First-principles data

reaction Mo(N(CH3)2)2* → Mo(CH3NCH2)(N(CH3)2)* + H* on Mo(110); harmonic transition-state theory on r2SCAN+rVV10//rev-vdW-DF2 (remark: the same calculation in rev-vdW-DF2 missed its lab check on barriers); 200 °C forward rate constant, log10(k/s⁻¹) 5.3; 300 °C forward rate constant, log10(k/s⁻¹) 6.5; 400 °C forward rate constant, log10(k/s⁻¹) 7.4; log10 of the reverse rate constant in s⁻¹ at 300 °C, per site at unit coverages -2.0
diamond (carbon), interstitial B diffusion, path: the lowest for long-range travel, charge -1; PBEsol (remark: the same calculation in r2SCAN missed its lab check); migration volume (positive if pressure raises the barrier) -0.7 Å3; dE_m/dε for in-plane biaxial strain, (001) plane (ε > 0 in tension, min. over orientations) -249 meV/%; dE_m/dε for in-plane biaxial strain, (001) plane (ε > 0 in tension, max. over orientations) 213 meV/%; minimum strain derivative of the migration barrier over orientations, uniaxial stress along [110] (tensile strain positive) -151 meV/%; maximum strain derivative of the migration barrier over orientations, uniaxial stress along [110] (tensile strain positive) 194 meV/%
Ti$_{3}$B$_{4}$ (Immm); HSE06 (remark: not checked against measurements); (ρ₀λ)_a, constant mean free path 8.79 ×10⁻¹⁶ Ω m²; ρ₀λ product along b (constant mean free path approximation) 20.6 ×10⁻¹⁶ Ω m²; ρλ along the c axis at constant λ 24.7 ×10⁻¹⁶ Ω m²; product of bulk resistivity and electron mean free path, averaged over current directions, with constant mean free path 14.8 ×10⁻¹⁶ Ω m²
Si(001)-(2×1) slab with the remaining surface sites passivated by hydrogen, band of the symmetric B-H stretch of BH2 bonded to Ge and Si (one mode per cell) at the reacting site after the step BH3(g) → BH2* + H* (at the two atoms of one dimer (bare Si and bare Ge)), 2.4 nm² per periodic cell; PBEsol (remark: the product may have lower forms); ⟨d⟩ of the stretching bonds 1.214 Å
B-doped wurtzite AlN with B on 16.7% of cation sites, (0001) layer biaxially strained by -3%, one Al$_{40}$B$_{8}$N$_{48}$ quasirandom cell, no configurational averaging; LDA (remark: the same calculation in r2SCAN+rVV10 missed its lab check; linear only in small strains; functionals disagree widely); thickness-extensional coupling factor squared, k_t² 0.1 %
amorphous form of InGaZnO$_{4}$, O atom (neighbours Ga at 1.81 Å (which has 4 O), Ga at 1.81 Å (4 O), In at 2.46 Å (5 O); 2.62 Å from the defect) at interstitial H (charge -1; as H on metal; nearest metals In at 1.9 Å, In at 2.0 Å, Ga at 3.2 Å, Ga at 3.3 Å and Ga at 3.4 Å); r2SCAN ΔSCF (remark: not checked against measurements; a learned potential made the glass; usually not the lowest form at this charge; includes a lasting rearrangement of the glass; without the cell's charged background, about 0.2 eV higher per unit of positive charge); O 1s core-level binding energy shift relative to the O average in the defect-free film 0.18 eV
a free-standing (111) film of 5 cation layers cut from cubic (Fm-3m) HfO2, in-plane lattice relaxed, with areas as cut, bare, held to its symmetry; one-shot HSE06 on r2SCAN+rVV10 orbitals and geometries (remark: not checked against measurements); relative energy of the parent bulk polymorph, referenced to bulk monoclinic P21/c 238.1 meV per cation
4H-carborundum, vacancy–vacancy complex (VC–VC), C(h) and C(k) sites, total magnetization 1 μ_B (q = +3) and 0 μ_B (q = +2); r2SCAN + one-dimensional multiphonon theory with HSE06 coupling (remark: the pair isn't bound at some charges; one vibration describes it poorly; the repulsion is overstated; such values missed their lab check badly, and real capture can be far faster); hole-capture cross section of the +2 charge state at 300 K, direct multiphonon process 5.7e-22 cm²
gaseous ZrCp2F2; PBE0-D3(BJ); magnitude of the dipole moment 3.09 D; ε$_{HOMO}$ -6.97 eV; calculated HOMO-LUMO separation 6.09 eV; zero-point vibrational energy 455.2 kJ mol⁻¹; absolute entropy at 298 K (standard state) 456 J/(mol K); harmonic wavenumber of the most intense infrared absorption 822 cm-1
an isolated pair of neutral Co and La atoms, lowest electronic state found, head-on collision, by centre-of-mass energy; scalar-relativistic LDA (remark: not checked against measurements); r$_{min}$ at 1 eV 1.515 Å; r$_{min}$ at 3 eV 1.480 Å; r$_{min}$ at 10 eV 1.391 Å; r$_{min}$ at 30 eV 1.248 Å; r$_{min}$ at 100 eV 1.044 Å; r$_{min}$ at 300 eV 0.847 Å
clean W(110), reaction HfCp(NMe2)3 → C11H22HfN3* + H* (by C-H scission; HfCp(NMe2)3 = (cyclopentadienyl)tris(dimethylamido)hafnium) at a full inhibitor layer of C6H6 (bound by C6H6 → C6H5* + ½ H2; 2.7 per nm²), less one molecule per cell,, in-plane cell area 1.48 nm²; r2SCAN+rVV10 (remark: not checked against measurements); E$_{TS}$ − E(separated reactants) -0.76 eV; barrier height measured from the adsorbed state 1.44 eV; inhibitor-induced shift in transition-state energy (inhibited minus uninhibited surface, each at its best site) 2.46 eV; ΔE$_{r}$ for forming the adsorbed products from the non-interacting reactants -2.09 eV
adatom of silicon on C40 TaSi$_{2}$(11$\bar{2}$0) with both Si and Ta in the outermost layer, non-reconstructed surface, lowest-γ termination; RPBE + transition-state theory with r2SCAN vibrations (remark: the same calculation in r2SCAN missed its lab check on pure metals' adatoms; this ideal face wouldn't be stable in equilibrium); log₁₀(D$_{∥}$ / cm² s⁻¹) of the defect at 300 °C, parallel to [001] -12.0
lanthanum replacing hafnium paired with a vacancy of oxygen at the 180-degree domain wall on (010) in polar orthorhombic (Pca21) Hf$_{0.5}$Zr$_{0.5}$O$_{2}$, Pbca-type DW (tetragonal-mode reversal, no polar-layer shift), alternating (001) cation planes, charge state +1, complex at (0, 0, 0) and (0.25, -0.25, -0.25) of the nonpolar parent, 3-coordinate O site, 53 Å² of DW per complex, DW migration with O crossing the cation plane; r2SCAN on r2SCAN+rVV10 geometries (remark: not checked against measurements; the defect partly reverses its neighbours; the defect changes its form as the wall passes; a layer can be half reversed, so the wall's places are only nominal; a lower path may be missing; a lower form on the path isn't counted; a well on the path isn't counted; an upper bound; uncorrected for its images' field, which can attract the wall); activation energy of the single wall step that crosses the defect, taken in the easier direction 1.271 eV; E$_{b}$ (wall step through the defect, harder direction) 1.523 eV
gaseous YBr2(NH2)⁺, doublet, cation of: amidodibromoyttrium; ωB97X-D3(BJ); minimum center–ligand bond length r(Y–Br) 2.505 Å; longest Y–Br distance from the central atom to a ligand 2.538 Å; Y–N interatomic distance 2.312 Å; Br-Y-Br bond angle 115 deg; smallest Br–Y–N bond angle 76 deg; widest angle at yttrium between Y–Br and Y–N bonds 104 deg
gaseous SeEt2, name: diethylselenium; binary-encounter-Bethe (BEB) theory on Hartree-Fock orbitals with an ωB97M-V threshold (remark: not checked against measurements); Maxwellian electron-impact ionization rate coefficient at T$_{e}$ = 2 eV 7.3e-16 m³/s; Maxwellian electron-impact ionization rate coefficient at T$_{e}$ = 3 eV 4.5e-15 m³/s; Maxwellian electron-impact ionization rate coefficient at T$_{e}$ = 5 eV 2.5e-14 m³/s; Maxwellian electron-impact ionization rate coefficient at T$_{e}$ = 10 eV 1.2e-13 m³/s
hydrolysis of the Ge-Ge bond in GeH(GeH$_{3}$)$_{2}$-GeH$_{3}$ (a cluster model of germanium) in aqueous solution, neat H₂O, 3 added explicit H₂O, direct route other than the lowest-lying one located, no intermediate adduct; r2SCAN-D4/SMD//B3LYP-D4 (remark: this method missed its lab check; rough, as a constrained structure stands in for a saddle; ωB97M-V's barriers for Ge and SiGe are far above those from measured etch rates); Gibbs energy of activation at 25 °C taken as the largest increase from the reactants or any preceding minimum 180.7 kJ mol⁻¹